Within PET-OMAD-S (machine-learned potential), BeLi2Cl4 [I-42m] is found to have an elastic tensor component C44 of 9.78 GPa, a Poisson's ratio (Hill) of 0.344, a longitudinal sound velocity vl (polycrystalline) of 3.720 km s⁻¹, a transverse sound velocity vt of the polycrystalline aggregate of 1.814 km s⁻¹ and an elastic Debye temperature θD of 218.3 K.

Hg4BeS4Se [R3m] was studied in DFT-PBEsol, where its elastic tensor component C44 equals 16.98 GPa, its Poisson's ratio (Hill) equals 0.368, its longitudinal sound velocity vl (polycrystalline) equals 3.446 km s⁻¹, its transverse sound velocity vt of the polycrystalline aggregate equals 1.574 km s⁻¹ and its elastic Debye temperature θD equals 184.2 K.

Within DFT-PBEsol, Sn7S2Se2Te3 [R-3m] is found to have an elastic tensor component C44 of 50.52 GPa, a Poisson's ratio (Hill) of 0.257, a longitudinal sound velocity vl (polycrystalline) of 3.896 km s⁻¹, a transverse sound velocity vt of the polycrystalline aggregate of 2.228 km s⁻¹ and an elastic Debye temperature θD of 244.6 K.

Within PET-OMat-S (machine-learned potential), InGa3TiSb5 [R3m] is found to have an elastic tensor component C44 of 10.99 GPa, a Poisson's ratio (Hill) of 0.341, a longitudinal sound velocity vl (polycrystalline) of 3.444 km s⁻¹, a transverse sound velocity vt of the polycrystalline aggregate of 1.693 km s⁻¹ and an elastic Debye temperature θD of 178.7 K.